Computed values

According to HSE06, Ge2La2NbTi (P-4m2) ((001) biaxial strain, ε = +2%) has a calculated energy gap of 0.0 eV. At the r2SCAN level, TeTi (Pnma) shows a calculated energy gap of 0.0 eV. At the RS-DDH level, CsHg2InSe4 (I222) shows a calculated energy gap of 2.7 eV. At the DD-r²SCANH level, ordered Mg0.25Cd0.5Hg0.25Se (I-42m) ((001) biaxial strain, ε = +2.4%) shows a calculated energy gap of 1.8 eV. According to WC, LiTaRuSn (F-43m) has a calculated energy gap of 0.7 eV. According to HSE12s, AgBPt2 (Cmmm) has a calculated energy gap of 0.0 eV. According to HSE06, AgCoV4 (P4/mmm) has a calculated energy gap of 0.0 eV. At the r2SCAN level, GePd2Y2 (Immm) shows a calculated energy gap of 0.0 eV.